crystal; space group; functional; remark; formation energy [eV per atom]
LaAgMg5; P4/mmm, tetragonal; r²SCAN+SOC; -; -0.06
BaPt3B2; P6/mmm, hexagonal; r²SCAN; -; -0.43
ordered Ba0.5Sr0.5SnTe2; P2/m, monoclinic; WC; doubtful: it includes the strain energy of another functional's geometry; -0.96
Sr2Sn4Sb3As; Cm; HSE06; -; -0.49
LiBa4AgC2O10; I-42m, tetragonal; PBEsol; -; -2.15
ordered Cs0.5Rb0.5ZnP; P-3m1, trigonal; PBEsol; -; -0.41
ZrCu2Si2; I4/mmm, tetragonal; OFR2; doubtful: it includes the strain energy of another functional's geometry; -0.48
ordered AuAlSe0.5S1.5; P1, triclinic; mBEEF; doubtful: it includes the strain energy of another functional's geometry; -0.70